Compound	Symmetry	measured	Method	Result
cubic TiW	Fd3̄m	-	r2SCAN	density 11.93 g/cm³; energy above competing phases 36 meV/atom; cohesive energy 6.34 eV/atom; states at Fermi level 1.38 per eV per atom
olivine-type NaSmGeO₄	-	NaSmGeO4 (Pna21): density 5.13 g/cm³ (single crystal, X-ray density, X-ray diffraction)	r2SCAN	density 5.07 g/cm³; energy above competing phases -23 meV/atom
cubic Ba₃Ta₄O₁₂	Im3̄m	-	r2SCAN	density 8.33 g/cm³; energy above competing phases 26 meV/atom; cohesive energy 7.00 eV/atom; states at Fermi level 0.18 per eV per atom
orthorhombic Tb₄CuS₃	Cmmm	-	r2SCAN	density 7.58 g/cm³; energy above competing phases 33 meV/atom; states at Fermi level 0.63 per eV per atom
hexagonal Ta₂AuAl₃	P6₃/mmc	-	r2SCAN	density 11.24 g/cm³; energy above competing phases -39 meV/atom; cohesive energy 5.45 eV/atom; states at Fermi level 0.21 per eV per atom
rhombohedral Sm₃AlO₆	R3̄	-	r2SCAN	density 6.82 g/cm³; energy above competing phases 100 meV/atom
orthorhombic Cd₂ZnTe₃	Imm2	-	r2SCAN	density 5.67 g/cm³; energy above competing phases 7 meV/atom; cohesive energy 2.30 eV/atom
tetragonal Zr₂AuSb₃	P4̄m2	-	r2SCAN	density 8.91 g/cm³; energy above competing phases 21 meV/atom; cohesive energy 4.36 eV/atom; states at Fermi level 0.49 per eV per atom
tetragonal CdBe₄Te₅	I4̄m2	-	r2SCAN	density 5.23 g/cm³; energy above competing phases 36 meV/atom; cohesive energy 3.21 eV/atom
monoclinic U₃NbC₄	P2/c	-	r2SCAN+rVV10	density 12.65 g/cm³; energy above competing phases 25 meV/atom; cohesive energy 7.34 eV/atom; states at Fermi level 0.99 per eV per atom
cubic FeCo₄Al₃	Im3̄m	-	revTPSS	density 6.92 g/cm³; states at Fermi level 0.41 per eV per atom
Cr23C6-type Fe₂₃B₆	-	density 7.38 g/cm³ (cubic)	r2SCAN	density 7.39 g/cm³; energy above competing phases 33 meV/atom; cohesive energy 5.10 eV/atom; states at Fermi level 0.51 per eV per atom
hexagonal Lu₄AlN₃	P6₃/mmc	-	r2SCAN+rVV10	density 10.20 g/cm³; energy above competing phases 67 meV/atom; cohesive energy 6.23 eV/atom; states at Fermi level 0.22 per eV per atom
hexagonal NdZnIn	P6₃/mmc	-	r2SCAN	density 7.35 g/cm³; energy above competing phases -18 meV/atom; states at Fermi level 0.49 per eV per atom
tetragonal LiSc₂Au₃	P4/mmm	-	r2SCAN	density 10.61 g/cm³; energy above competing phases 10 meV/atom; cohesive energy 4.06 eV/atom; states at Fermi level 0.50 per eV per atom
monoclinic HfZr₄N₆	C2/m	-	r2SCAN	density 7.41 g/cm³; energy above competing phases 26 meV/atom; cohesive energy 7.11 eV/atom; states at Fermi level 0.23 per eV per atom
Co5Ga	C2/m	-	r2SCAN	density 8.94 g/cm³; cohesive energy 4.41 eV/atom; states at Fermi level 0.70 per eV per atom
SrAu6	I4/mmm	-	r2SCAN	density 14.89 g/cm³; energy above competing phases 20 meV/atom; cohesive energy 3.58 eV/atom; states at Fermi level 0.31 per eV per atom
tetragonal YNi₄In₆	I4̄2m	-	r2SCAN	density 8.04 g/cm³; energy above competing phases -5 meV/atom; cohesive energy 3.71 eV/atom; states at Fermi level 0.28 per eV per atom
Zr3Fe4Si4	Immm	-	r2SCAN	density 6.24 g/cm³; energy above competing phases 19 meV/atom; cohesive energy 5.57 eV/atom; states at Fermi level 0.48 per eV per atom
tetragonal La₄GeSe₃	I4/mmm	-	r2SCAN	density 6.15 g/cm³; energy above competing phases -4 meV/atom; cohesive energy 5.42 eV/atom; states at Fermi level 0.40 per eV per atom
tetragonal Ba₃HfTa₄O₁₅	P4/mbm	-	r2SCAN	density 8.01 g/cm³; energy above competing phases 16 meV/atom; cohesive energy 7.13 eV/atom
hexagonal Ru₄Ir₃	P6₃/m	-	r2SCAN	density 16.87 g/cm³; energy above competing phases 15 meV/atom; cohesive energy 6.69 eV/atom; states at Fermi level 0.76 per eV per atom
tetragonal Cr₂Mn₃Ga	P4/mmm	-	r2SCAN	density 6.52 g/cm³; energy above competing phases 57 meV/atom; cohesive energy 3.31 eV/atom; states at Fermi level 0.63 per eV per atom